{"compound": "Sn2KCl5", "space_group": "No. 69", "system": "neutral chlorine vacancy defect (Vac(Cl)) (4-fold site), 32-atom cell", "method": "DFT-PBE", "remark": "doubtful: the cell's symmetry or starting geometry may have kept it from a lower structure", "net μ_spin per cell [μ_B]": 1, "highest spin moment of any atom [μ_B]": 0.065}
{"compound": "MoWS2Se2", "space_group": "No. 187", "system": "gallium on the tungsten site (Ga(W)), 1 in 4", "method": "PBE+D3(BJ)", "remark": "doubtful", "net μ_spin per cell [μ_B]": 0.345, "highest spin moment of any atom [μ_B]": 0.022}
{"compound": "Al2GaBAs4", "space_group": "No. 6", "system": "neutral arsenic vacancy defect (Vac(As)) (site 2 of 4), 32-atom cell", "method": "DFT-PBE", "remark": "doubtful: the moment doesn't fit the electron count, so bands are partly filled on this k-mesh", "net μ_spin per cell [μ_B]": 0.543, "highest spin moment of any atom [μ_B]": 0.127}
{"compound": "Ba2HfZrO6", "space_group": "P4/mmm", "system": "F substituting for O (next to 1 Hf and 1 Zr), 16.7% F", "method": "DFT-r2SCAN", "remark": "doubtful: the moment doesn't fit the electron count, so bands are partly filled on this k-mesh", "net μ_spin per cell [μ_B]": 0.833, "highest spin moment of any atom [μ_B]": 0.225}
{"compound": "Li6GeMoO8", "space_group": "No. 3", "system": "fluorine on the oxygen site (F(O)) (next to 5 Li and 1 Mo), 12.5% F", "method": "DFT-PBE", "net μ_spin per cell [μ_B]": 1}
{"compound": "Zn3MgO4", "space_group": "No. 156", "system": "neutral zinc vacancy defect (Vac(Zn)) (site 2 of 3), 32-atom cell", "method": "vdW-DF-C09", "remark": "doubtful: the moment doesn't fit the electron count, so bands are partly filled on this k-mesh", "net μ_spin per cell [μ_B]": 1.784, "highest spin moment of any atom [μ_B]": 0.379}
{"compound": "Be3Cd3S5Se", "space_group": "No. 156", "system": "neutral beryllium vacancy defect (Vac(Be)) (site 3 of 3), 36-atom cell", "method": "WC", "remark": "doubtful: the moment doesn't fit the electron count, so bands are partly filled on this k-mesh", "net μ_spin per cell [μ_B]": 1.699, "highest spin moment of any atom [μ_B]": 0.255}
{"compound": "Zn2Pb4SeTe5", "space_group": "No. 6", "system": "phosphorus on the tellurium site (P(Te)) (site 4 of 5), 20% P", "method": "DFT (LDA)", "remark": "doubtful", "net μ_spin per cell [μ_B]": 0.000, "highest spin moment of any atom [μ_B]": 0.000}
{"compound": "Mo4SSe7", "space_group": "No. 6", "system": "antimony on the selenium site (Sb(Se)) (site 5 of 7), 1 in 14", "method": "HSE03", "remark": "doubtful", "net μ_spin per cell [μ_B]": 0.496, "highest spin moment of any atom [μ_B]": 0.101}
{"compound": "Al7P4As3", "space_group": "No. 160", "system": "neutral arsenic vacancy defect (Vac(As)) (site 2 of 3), 42-atom cell", "method": "PBE+D3(BJ)", "remark": "doubtful", "net μ_spin per cell [μ_B]": 0.108, "highest spin moment of any atom [μ_B]": 0.021}
{"compound": "RuGe", "space_group": "No. 221", "system": "platinum on the ruthenium site (Pt(Ru)), 1 in 16", "method": "mBJ", "remark": "doubtful", "net μ_spin per cell [μ_B]": 0.222, "highest spin moment of any atom [μ_B]": 0.099}
{"compound": "SnGe2O6", "space_group": "No. 5", "system": "bismuth on the tin site (Bi(Sn)), 1 in 4", "method": "RPBE", "net μ_spin per cell [μ_B]": 1, "highest spin moment of any atom [μ_B]": 0.184}
{"compound": "In2Ga3AlP6", "space_group": "P3m1", "system": "neutral Ga vacancy (site 2 of 3), 36-atom cell", "method": "r2SCAN+D3(BJ)", "remark": "doubtful: the moment doesn't fit the electron count, so bands are partly filled on this k-mesh", "net μ_spin per cell [μ_B]": 1.689, "highest spin moment of any atom [μ_B]": 0.251}
{"compound": "HfSn3S8", "space_group": "Cm", "system": "Bi substituting for Sn (site 3 of 3), 1 in 6", "method": "PBEsol0", "remark": "doubtful", "net μ_spin per cell [μ_B]": 0.499, "highest spin moment of any atom [μ_B]": 0.061}
{"compound": "Li4PH", "space_group": "No. 15", "system": "carbon on the phosphorus site (C(P)), 1 in 4", "method": "SCAN", "net μ_spin per cell [μ_B]": 1, "highest spin moment of any atom [μ_B]": 0.229}
{"compound": "Ba2SrTi3O9", "space_group": "Amm2", "system": "neutral O vacancy (site 1 of 6), 30-atom cell", "method": "DFT-PBEsol", "remark": "doubtful: the moment doesn't fit the electron count, so bands are partly filled on this k-mesh", "net μ_spin per cell [μ_B]": 1.149, "highest spin moment of any atom [μ_B]": 0.129}
{"compound": "SbNiO3", "space_group": "No. 146", "system": "neutral antimony vacancy defect (Vac(Sb)) (site 2 of 2), 40-atom cell", "method": "DFT-PBE", "remark": "doubtful", "net μ_spin per cell [μ_B]": 0.398, "highest spin moment of any atom [μ_B]": 1.453}
{"compound": "SnSiC2", "space_group": "No. 186", "system": "bismuth on the tin site (Bi(Sn)), 12.5% Bi", "method": "rSCAN", "remark": "doubtful", "net μ_spin per cell [μ_B]": 0.939}
{"compound": "InScO3", "space_group": "No. 155", "system": "neutral scandium vacancy defect (Vac(Sc)), 40-atom cell", "method": "r2SCAN+rVV10", "net μ_spin per cell [μ_B]": 3, "highest spin moment of any atom [μ_B]": 0.637}
{"compound": "SnGeSi4N8", "space_group": "Pm", "system": "neutral Si vacancy (site 4 of 4), 28-atom cell", "method": "DFT-PBE", "net μ_spin per cell [μ_B]": 4}
{"compound": "MgCdS2", "space_group": "No. 156", "system": "gallium on the cadmium site (Ga(Cd)), 1 in 9", "method": "DFT-PBEsol", "remark": "doubtful", "net μ_spin per cell [μ_B]": 0.005, "highest spin moment of any atom [μ_B]": 0.001}
{"compound": "InCu2AlO4", "space_group": "No. 164", "system": "neutral copper vacancy defect (Vac(Cu)), 32-atom cell", "method": "DFT-r2SCAN", "net μ_spin per cell [μ_B]": 1, "highest spin moment of any atom [μ_B]": 0.155}
{"compound": "Ge2STe", "space_group": "No. 6", "system": "aluminum on the germanium site (Al(Ge)) (2-fold site), under +0.8% of biaxial strain in the (001) plane (on the ordered crystal's own axes), 1 in 16", "method": "RPBE", "remark": "doubtful: the moment doesn't fit the electron count, so bands are partly filled on this k-mesh", "net μ_spin per cell [μ_B]": 0.608, "highest spin moment of any atom [μ_B]": 0.075}
{"compound": "Mg4STe3", "space_group": "No. 156", "system": "antimony on the tellurium site (Sb(Te)) (site 3 of 3), 1 in 12", "method": "DFT-PBE", "remark": "doubtful: the moment doesn't fit the electron count, so bands are partly filled on this k-mesh", "net μ_spin per cell [μ_B]": 0.778, "highest spin moment of any atom [μ_B]": 0.200}